Computed values

1. chalcopyrite BeGeN₂: GGA-PBEsol volume 9.3 Å^3/atom
2. V₄Au₂CN in P-3m1, #164: GGA-PBEsol volume 12.0 Å^3/atom
3. ordered Sn₀.₃₇₅Si₀.₁₂₅Ge₀.₅ in Pmm2, #25, 3 GPa: HSE volume 25.6 Å^3/atom
4. Sc4Ag4AlGa3 in Imm2: optPBE-vdW volume 18.9 Å^3/atom
5. TiV₃ in P4/nmm, #129: r²SCAN volume 14.2 Å^3/atom
6. Y2NiAg in Amm2: r2SCAN-L volume 22.4 Å^3/atom
7. RbZn₅ in P6/mmm, #191: PET-MAD-S 1.6 (machine-learned potential) volume 19.8 Å^3/atom
8. Na₃In₂GaO₆ in P-31m, #162, ε_[0001] = -1%, uniaxial: r2SCAN+rVV10+SOC volume 11.7 Å^3/atom
9. MoTiSiGe3 in C2, -2.25% biaxial strain in the (010) plane: AM05 volume 14.3 Å^3/atom
10. V8Ni3Pd in C2/m: SevenNet-0 (machine-learned potential) volume 13.1 Å^3/atom
11. LaYCdZn in P4mm, #99: WC volume 25.1 Å^3/atom
12. MgZnSeTe in Cc: r²SCAN volume 27.6 Å^3/atom
13. Rh₂In₃ in P-3m1, #164: rMS-RPBEl volume 19.3 Å^3/atom
14. ordered Sn₀.₁₂₅Si₀.₃₇₅Ge₀.₅ in P3m1, #156, 1.5 GPa: HSE volume 22.7 Å^3/atom
15. LaPtGe₃ in I4mm, #107, ε_[001] = +1.5%, uniaxial: MACE-MPA-0 (machine-learned potential) volume 20.8 Å^3/atom
16. GaBP₂ in P3m1, #156, ε_[1-100] = -1%, uniaxial: PET-OMAD-S (machine-learned potential) volume 15.4 Å^3/atom